Computed values

crystal; system; functional; remark; result
GaN (space group P63mc) with 1.39% Hg occupancy of the Ga sites (6.1×10²⁰ Hg atoms per cm³); periodic dopants in the neutral charge state, lattice vectors of the r2SCAN-relaxed undoped host, spin-orbit effects omitted; r²SCAN; "not checked against measurements; its carriers are neither clearly free nor bound"; "CBM shift upon doping, with host-core alignment -0.012 eV; unfolded spectral weight of the conduction band minimum 99 %; Hg share of the CB edge 1.2 %; difference in conduction band edge energy between spin channels (minority minus majority) 0.016 eV"
diamond (Fd-3m) with 1.56% of the C atoms replaced by In (2.8×10²¹ cm⁻³); periodic dopants in the neutral charge state, lattice vectors of the r2SCAN-relaxed undoped host, spin-orbit effects omitted; LAK on r²SCAN geometries; not checked against measurements; "CBM shift upon doping, with host-core alignment 0.044 eV; unfolded spectral weight of the conduction band minimum 88 %; In share of the CB edge 3.3 %; difference in conduction band edge energy between spin channels (minority minus majority) 0.020 eV"
2H-MoS2 (P63/mmc) with Si on 2.08% of the S sites (7.7×10²⁰ cm⁻³); bulk layered crystal, periodic array of neutral dopants, at the undoped r2SCAN+rVV10 lattice, no spin-orbit coupling; r²SCAN on r²SCAN+rVV10 geometries; not checked against measurements; "CBM shift upon doping, with host-core alignment 0.014 eV; unfolded spectral weight of the conduction band minimum 95 %; Si share of the CB edge 0.1 %"
As_S-doped HfS2 (P-3m1) at 2.08% site fraction, 6.2×10²⁰ As/cm³; bulk layered compound, periodic impurities in the neutral charge state, lattice vectors from r2SCAN+rVV10 before doping, SOC off; LAK on r²SCAN+rVV10 geometries; not checked against measurements; "CBM shift upon doping, with host-core alignment 0.017 eV; unfolded spectral weight of the conduction band minimum 99 %; As share of the CB edge 0.3 %; difference in conduction band edge energy between spin channels (minority minus majority) 0.010 eV"
Cd-substituted cubic BN (F-43m) ([Cd] = 5.3×10²¹ cm⁻³, 6.25% of B sites); periodic dopants in the neutral charge state, lattice vectors of the r2SCAN-relaxed undoped host, spin-orbit effects omitted; r²SCAN; "not checked against measurements; its carriers are neither clearly free nor bound"; "CBM shift upon doping, with host-core alignment 0.335 eV; unfolded spectral weight of the conduction band minimum 85 %; Cd share of the CB edge 13 %; difference in conduction band edge energy between spin channels (minority minus majority) 0.026 eV"
Si (Fd-3m) with Mn on 0.781% of the Si sites (3.9×10²⁰ cm⁻³); periodic array of neutral dopants, at the undoped r2SCAN lattice, no spin-orbit coupling; LAK on r²SCAN geometries; not checked against measurements; "CBM shift upon doping, with host-core alignment 0.021 eV; unfolded spectral weight of the conduction band minimum 93 %; Mn share of the CB edge 6.3 %; difference in conduction band edge energy between spin channels (minority minus majority) -0.049 eV"